Relaxed structures from a DFT study of Ru(CH2C(CH)CH2) adsorbed on Al/Ru-terminated RuAl(110)

They can include metastable forms and reference structures, such as a clean host or a free molecule. Learned potentials proposed many of the starting structures, and made any amorphous part.

A slab (Al32C4H5Ru33), relaxed in rev-vdW-DF2 with the first 32 atoms held:
74
Lattice="10.3674 0 0 -3.4558 9.7744 0 0 0 25" pbc="T T F"
Ru 0.864 1.222 6
Al 3.456 1.222 6
Ru 6.048 1.222 6
Al 8.639 1.222 6
Al 0 3.665 6
Ru 2.592 3.665 6
Al 5.184 3.665 6
Ru 7.776 3.665 6
Ru -0.864 6.109 6
Al 1.728 6.109 6
Ru 4.32 6.109 6
Al 6.912 6.109 6
Al -1.728 8.553 6
Ru 0.864 8.553 6
Al 3.456 8.553 6
Ru 6.048 8.553 6
Al 0 0 8.116
Ru 2.592 0 8.116
Al 5.184 0 8.116
Ru 7.776 0 8.116
Ru -0.864 2.444 8.116
Al 1.728 2.444 8.116
Ru 4.32 2.444 8.116
Al 6.912 2.444 8.116
Al -1.728 4.887 8.116
Ru 0.864 4.887 8.116
Al 3.456 4.887 8.116
Ru 6.048 4.887 8.116
Ru -2.592 7.331 8.116
Al 0 7.331 8.116
Ru 2.592 7.331 8.116
Al 5.184 7.331 8.116
Ru 0.886 1.212 10.199
Al 3.474 1.239 10.203
Ru 6.061 1.214 10.213
Al 8.653 1.241 10.211
Al -0.017 3.647 10.202
Ru 2.568 3.664 10.184
Al 5.173 3.654 10.207
Ru 7.748 3.676 10.212
Ru -0.856 6.103 10.242
Al 1.735 6.129 10.214
Ru 4.324 6.099 10.236
Al -1.737 8.525 10.221
Al 3.446 8.549 10.213
Ru 0.849 8.568 10.201
Ru 6.058 8.565 10.218
Al 6.924 6.124 10.298
Al 5.205 7.421 12.248
Al 0.008 0.006 12.307
Ru 2.614 0.027 12.266
Ru 7.738 0.068 12.288
Ru -0.838 2.447 12.315
Al 1.741 2.431 12.322
Ru 4.364 2.398 12.302
Al 6.927 2.5 12.335
Al 3.412 4.741 12.289
Ru 0.855 4.873 12.279
Al 8.617 4.868 12.279
Al 0.047 7.351 12.315
Al 1.725 9.733 12.346
Ru 2.65 7.314 12.375
Ru 6.001 4.928 12.481
Ru -2.524 7.354 12.545
Ru 4.121 6.17 14.085
C 6.078 5.941 14.32
C 7.001 8.345 14.421
C -1.82 6.496 14.528
C 7.171 6.914 14.497
H 5.976 8.723 14.54
H -1.607 5.43 14.678
H -2.61 8.966 14.913
H 6.119 5.069 15.029
H -1.088 7.147 15.016

A slab (Al32C4H5Ru33), relaxed in rev-vdW-DF2 with the first 32 atoms held:
74
Lattice="10.3674 0 0 -3.4558 9.7744 0 0 0 25" pbc="T T F"
Ru 0.864 1.222 6
Al 3.456 1.222 6
Ru 6.048 1.222 6
Al 8.639 1.222 6
Al 0 3.665 6
Ru 2.592 3.665 6
Al 5.184 3.665 6
Ru 7.776 3.665 6
Ru -0.864 6.109 6
Al 1.728 6.109 6
Ru 4.32 6.109 6
Al 6.912 6.109 6
Al -1.728 8.553 6
Ru 0.864 8.553 6
Al 3.456 8.553 6
Ru 6.048 8.553 6
Al 0 0 8.116
Ru 2.592 0 8.116
Al 5.184 0 8.116
Ru 7.776 0 8.116
Ru -0.864 2.444 8.116
Al 1.728 2.444 8.116
Ru 4.32 2.444 8.116
Al 6.912 2.444 8.116
Al -1.728 4.887 8.116
Ru 0.864 4.887 8.116
Al 3.456 4.887 8.116
Ru 6.048 4.887 8.116
Ru -2.592 7.331 8.116
Al 0 7.331 8.116
Ru 2.592 7.331 8.116
Al 5.184 7.331 8.116
Ru 0.872 1.194 10.237
Al 3.453 1.246 10.21
Ru 6.037 1.209 10.239
Al 8.64 1.243 10.214
Ru 2.597 3.693 10.213
Al 5.199 3.679 10.185
Ru 7.774 3.666 10.225
Ru -0.871 6.095 10.226
Al 1.716 6.14 10.205
Ru 4.315 6.115 10.209
Al 6.9 6.113 10.224
Al -1.748 8.511 10.172
Al 3.45 8.546 10.2
Ru 0.86 8.588 10.227
Ru 6.024 8.556 10.194
Al -0.024 3.667 10.268
Al 1.64 2.557 12.203
Al 6.933 2.432 12.35
Al 3.467 4.897 12.34
Ru 6.04 4.867 12.309
Al 8.649 4.852 12.336
Ru -2.572 7.318 12.307
Al 0.02 7.346 12.319
Al 5.213 7.314 12.35
Ru 2.623 7.351 12.303
Ru -0.863 9.727 12.31
Al 6.896 9.717 12.294
Ru 4.322 9.76 12.287
Ru 4.361 2.45 12.359
Ru 0.905 4.968 12.388
Al 1.742 9.769 12.399
Ru -0.836 2.393 12.474
Ru 2.829 1.649 14.053
C 0.414 2.069 14.117
C 1.324 4.405 14.459
H 0.241 1.12 14.655
H 0.383 4.908 14.768
C 1.256 2.979 14.868
H 2.164 4.92 14.945
C 2.067 2.418 15.915
H 1.699 1.53 16.444
H 2.719 3.074 16.499

A slab (Al32C4H5Ru33), relaxed in rev-vdW-DF2 with the first 32 atoms held:
74
Lattice="10.3674 0 0 -3.4558 9.7744 0 0 0 25" pbc="T T F"
Ru 0.864 1.222 6
Al 3.456 1.222 6
Ru 6.048 1.222 6
Al 8.639 1.222 6
Al 0 3.665 6
Ru 2.592 3.665 6
Al 5.184 3.665 6
Ru 7.776 3.665 6
Ru -0.864 6.109 6
Al 1.728 6.109 6
Ru 4.32 6.109 6
Al 6.912 6.109 6
Al -1.728 8.553 6
Ru 0.864 8.553 6
Al 3.456 8.553 6
Ru 6.048 8.553 6
Al 0 0 8.116
Ru 2.592 0 8.116
Al 5.184 0 8.116
Ru 7.776 0 8.116
Ru -0.864 2.444 8.116
Al 1.728 2.444 8.116
Ru 4.32 2.444 8.116
Al 6.912 2.444 8.116
Al -1.728 4.887 8.116
Ru 0.864 4.887 8.116
Al 3.456 4.887 8.116
Ru 6.048 4.887 8.116
Ru -2.592 7.331 8.116
Al 0 7.331 8.116
Ru 2.592 7.331 8.116
Al 5.184 7.331 8.116
Ru 0.866 1.224 10.228
Al 3.458 1.232 10.23
Ru 6.055 1.207 10.196
Al 8.654 1.229 10.239
Al -0.019 3.635 10.228
Al 5.152 3.645 10.175
Ru 2.573 3.679 10.208
Ru 7.758 3.664 10.246
Ru -0.853 6.112 10.216
Al 1.746 6.129 10.217
Ru 4.343 6.115 10.223
Al 6.924 6.119 10.217
Ru 6.034 8.541 10.226
Al -1.731 8.56 10.177
Ru 0.86 8.56 10.197
Al 3.447 8.551 10.215
Al -1.598 4.841 12.22
Al 5.144 0.044 12.335
Al 1.756 2.356 12.347
Al 6.881 2.432 12.266
Ru 4.313 2.494 12.304
Ru 0.963 4.834 12.27
Al 3.484 4.935 12.346
Al 0.056 7.28 12.316
Ru 2.604 7.377 12.314
Ru -0.872 9.69 12.29
Ru 4.299 9.751 12.312
Al 6.895 9.762 12.304
Ru 6.039 4.873 12.358
Ru -2.56 7.349 12.391
Al 5.191 7.344 12.383
Ru -0.85 2.416 12.607
Ru 7.433 5.671 14.108
C 8.043 2.131 14.338
H 7.04 2.565 14.485
C -1.4 4.5 14.493
C 9.133 3.056 14.598
C 0.061 2.428 14.672
H -0.463 5.05 14.733
H 8.121 1.126 14.773
H 0.926 3.065 14.883
H 0.121 1.432 15.119

A slab (Al32C4H5Ru33), relaxed in rev-vdW-DF2 with the first 32 atoms held:
74
Lattice="10.3674 0 0 -3.4558 9.7744 0 0 0 25" pbc="T T F"
Ru 0.864 1.222 6
Al 3.456 1.222 6
Ru 6.048 1.222 6
Al 8.639 1.222 6
Al 0 3.665 6
Ru 2.592 3.665 6
Al 5.184 3.665 6
Ru 7.776 3.665 6
Ru -0.864 6.109 6
Al 1.728 6.109 6
Ru 4.32 6.109 6
Al 6.912 6.109 6
Al -1.728 8.553 6
Ru 0.864 8.553 6
Al 3.456 8.553 6
Ru 6.048 8.553 6
Al 0 0 8.116
Ru 2.592 0 8.116
Al 5.184 0 8.116
Ru 7.776 0 8.116
Ru -0.864 2.444 8.116
Al 1.728 2.444 8.116
Ru 4.32 2.444 8.116
Al 6.912 2.444 8.116
Al -1.728 4.887 8.116
Ru 0.864 4.887 8.116
Al 3.456 4.887 8.116
Ru 6.048 4.887 8.116
Ru -2.592 7.331 8.116
Al 0 7.331 8.116
Ru 2.592 7.331 8.116
Al 5.184 7.331 8.116
Ru 0.866 1.205 10.226
Ru 6.064 1.216 10.19
Al 8.64 1.223 10.223
Al 3.474 1.256 10.16
Al 0.014 3.661 10.231
Ru 2.595 3.67 10.2
Al 5.193 3.661 10.229
Ru 7.783 3.659 10.201
Ru -0.863 6.102 10.229
Al 1.731 6.108 10.239
Ru 4.306 6.112 10.221
Al 6.899 6.096 10.17
Al -1.736 8.544 10.209
Al 3.447 8.53 10.245
Ru 0.851 8.564 10.238
Ru 6.051 8.56 10.227
Ru 7.748 0.021 12.301
Ru 2.61 0.063 12.339
Ru 4.295 2.396 12.299
Al 1.694 2.455 12.321
Al 6.869 2.469 12.342
Ru 9.466 2.453 12.303
Al 3.567 4.841 12.293
Al -1.667 4.885 12.328
Ru 6.114 4.934 12.295
Al 0.033 7.281 12.261
Al 5.158 7.352 12.32
Al 1.742 9.765 12.293
Al 10.326 0.028 12.375
Ru 0.955 4.88 12.39
Ru 7.725 7.319 12.359
Ru 2.592 7.301 12.6
Ru -1.312 8.343 14.106
C 2.146 5.759 14.221
H 1.363 4.914 14.306
C 1.588 7.082 14.517
C 0.129 7.199 14.614
C 2.532 8.159 14.648
H 3.04 5.441 14.776
H -0.327 6.236 14.934
H 2.128 9.146 14.892
H 3.493 7.947 15.123

A slab (Al32C4H5Ru33), relaxed in rev-vdW-DF2 with the first 32 atoms held:
74
Lattice="10.3674 0 0 -3.4558 9.7744 0 0 0 25" pbc="T T F"
Ru 0.864 1.222 6
Al 3.456 1.222 6
Ru 6.048 1.222 6
Al 8.639 1.222 6
Al 0 3.665 6
Ru 2.592 3.665 6
Al 5.184 3.665 6
Ru 7.776 3.665 6
Ru -0.864 6.109 6
Al 1.728 6.109 6
Ru 4.32 6.109 6
Al 6.912 6.109 6
Al -1.728 8.553 6
Ru 0.864 8.553 6
Al 3.456 8.553 6
Ru 6.048 8.553 6
Al 0 0 8.116
Ru 2.592 0 8.116
Al 5.184 0 8.116
Ru 7.776 0 8.116
Ru -0.864 2.444 8.116
Al 1.728 2.444 8.116
Ru 4.32 2.444 8.116
Al 6.912 2.444 8.116
Al -1.728 4.887 8.116
Ru 0.864 4.887 8.116
Al 3.456 4.887 8.116
Ru 6.048 4.887 8.116
Ru -2.592 7.331 8.116
Al 0 7.331 8.116
Ru 2.592 7.331 8.116
Al 5.184 7.331 8.116
Ru 0.851 1.202 10.194
Al 3.446 1.232 10.229
Ru 6.045 1.227 10.214
Al 8.631 1.215 10.203
Al -0.01 3.649 10.186
Al 5.179 3.679 10.188
Ru 7.775 3.658 10.203
Ru -0.839 6.1 10.241
Ru 4.321 6.134 10.201
Al 6.925 6.104 10.223
Al -1.73 8.541 10.197
Ru 6.044 8.549 10.206
Ru 0.864 8.56 10.234
Al 3.448 8.561 10.168
Ru 2.581 3.677 10.263
Al 1.735 6.134 10.287
Al 10.309 0.006 12.334
Al 5.111 0.11 12.339
Al 1.628 2.314 12.317
Al 6.916 2.385 12.343
Ru 9.448 2.451 12.282
Ru 6.057 4.814 12.291
Al 8.618 4.901 12.342
Al 3.478 5.088 12.311
Al 0.062 7.3 12.343
Al 5.271 7.291 12.331
Ru -2.56 7.362 12.308
Ru -0.889 9.706 12.303
Ru 4.275 9.719 12.279
Ru 4.295 2.586 12.37
Ru 0.852 4.841 12.418
Ru 2.676 7.47 12.448
Ru 2.836 3.577 14.105
C 1.197 4.908 14.39
C 2.891 6.829 14.512
H 3.888 7.02 14.934
H 2.211 7.636 14.858
C 2.354 5.534 14.993
H 0.497 4.375 15.055
C 2.992 4.702 15.965
H 3.984 4.97 16.34
H 2.377 4.094 16.642

A slab (Al32C4H5Ru33), relaxed in rev-vdW-DF2 with the first 32 atoms held:
74
Lattice="10.3674 0 0 -3.4558 9.7744 0 0 0 25" pbc="T T F"
Ru 0.864 1.222 6
Al 3.456 1.222 6
Ru 6.048 1.222 6
Al 8.639 1.222 6
Al 0 3.665 6
Ru 2.592 3.665 6
Al 5.184 3.665 6
Ru 7.776 3.665 6
Ru -0.864 6.109 6
Al 1.728 6.109 6
Ru 4.32 6.109 6
Al 6.912 6.109 6
Al -1.728 8.553 6
Ru 0.864 8.553 6
Al 3.456 8.553 6
Ru 6.048 8.553 6
Al 0 0 8.116
Ru 2.592 0 8.116
Al 5.184 0 8.116
Ru 7.776 0 8.116
Ru -0.864 2.444 8.116
Al 1.728 2.444 8.116
Ru 4.32 2.444 8.116
Al 6.912 2.444 8.116
Al -1.728 4.887 8.116
Ru 0.864 4.887 8.116
Al 3.456 4.887 8.116
Ru 6.048 4.887 8.116
Ru -2.592 7.331 8.116
Al 0 7.331 8.116
Ru 2.592 7.331 8.116
Al 5.184 7.331 8.116
Ru 0.862 1.2 10.236
Ru 6.054 1.222 10.2
Al 8.638 1.209 10.229
Al 3.474 1.253 10.163
Ru 7.791 3.644 10.193
Al 0.018 3.667 10.237
Ru 2.584 3.682 10.22
Al 5.189 3.664 10.219
Al 1.725 6.105 10.242
Ru 4.298 6.117 10.221
Al 6.881 6.063 10.157
Ru 6.075 8.544 10.244
Al -1.716 8.552 10.191
Al 3.483 8.573 10.168
Ru -0.872 6.112 10.255
Ru 0.869 8.557 10.25
Ru 2.597 0.045 12.329
Al 1.722 2.437 12.324
Ru 4.316 2.406 12.299
Al 6.903 2.432 12.345
Ru 9.485 2.442 12.308
Al 3.501 4.826 12.314
Ru 6.076 4.888 12.299
Al 8.643 4.856 12.31
Al 0.081 7.269 12.297
Ru 7.727 7.287 12.313
Ru 4.267 9.724 12.31
Al 1.733 9.771 12.343
Al 10.316 0.019 12.42
Ru 2.644 7.324 12.395
Al 5.19 7.316 12.353
Ru 0.889 4.848 12.573
C 2.224 6.014 13.909
Ru -1.364 8.232 14.028
H 3.014 5.521 14.516
C 0.881 5.867 14.487
C 0.512 4.507 14.748
C 0.034 7.03 14.951
H 1.281 3.808 15.085
H -0.49 4.293 15.132
H 0.69 7.804 15.4
H -0.684 6.665 15.723

A slab (Al32C4H5Ru33), relaxed in rev-vdW-DF2 with the first 32 atoms held:
74
Lattice="10.3674 0 0 -3.4558 9.7744 0 0 0 25" pbc="T T F"
Ru 0.864 1.222 6
Al 3.456 1.222 6
Ru 6.048 1.222 6
Al 8.639 1.222 6
Al 0 3.665 6
Ru 2.592 3.665 6
Al 5.184 3.665 6
Ru 7.776 3.665 6
Ru -0.864 6.109 6
Al 1.728 6.109 6
Ru 4.32 6.109 6
Al 6.912 6.109 6
Al -1.728 8.553 6
Ru 0.864 8.553 6
Al 3.456 8.553 6
Ru 6.048 8.553 6
Al 0 0 8.116
Ru 2.592 0 8.116
Al 5.184 0 8.116
Ru 7.776 0 8.116
Ru -0.864 2.444 8.116
Al 1.728 2.444 8.116
Ru 4.32 2.444 8.116
Al 6.912 2.444 8.116
Al -1.728 4.887 8.116
Ru 0.864 4.887 8.116
Al 3.456 4.887 8.116
Ru 6.048 4.887 8.116
Ru -2.592 7.331 8.116
Al 0 7.331 8.116
Ru 2.592 7.331 8.116
Al 5.184 7.331 8.116
Ru 0.892 1.214 10.244
Al 3.468 1.221 10.191
Ru 6.053 1.226 10.25
Al 8.667 1.243 10.168
Ru 2.589 3.644 10.236
Al -0.002 3.652 10.229
Al 5.202 3.696 10.163
Ru 7.781 3.666 10.201
Ru -0.849 6.088 10.193
Al 1.746 6.11 10.238
Ru 4.312 6.125 10.219
Al 6.917 6.108 10.219
Al -1.759 8.507 10.157
Al 3.453 8.548 10.242
Ru 6.026 8.561 10.222
Ru 0.856 8.555 10.256
Al 6.917 2.439 12.344
Ru 9.451 2.393 12.311
Ru 4.325 2.489 12.329
Ru 6.043 4.848 12.299
Ru 0.845 4.884 12.307
Al 3.449 4.881 12.324
Al 8.63 4.876 12.346
Ru -2.563 7.332 12.299
Al 0.003 7.299 12.31
Al 5.229 7.268 12.315
Ru -0.912 9.73 12.313
Al 1.81 9.714 12.298
Al 1.678 2.462 12.42
Al -3.449 9.76 12.352
Ru 4.372 9.768 12.395
Ru 2.617 7.291 12.572
C 3.95 8.458 13.907
Ru 3.82 0.901 14.028
H 4.741 7.964 14.512
C 2.607 8.311 14.488
C 2.238 6.951 14.747
C 1.762 9.474 14.952
H 3.007 6.251 15.084
H 1.236 6.739 15.133
H 5.875 0.474 15.398
H 1.044 9.111 15.725
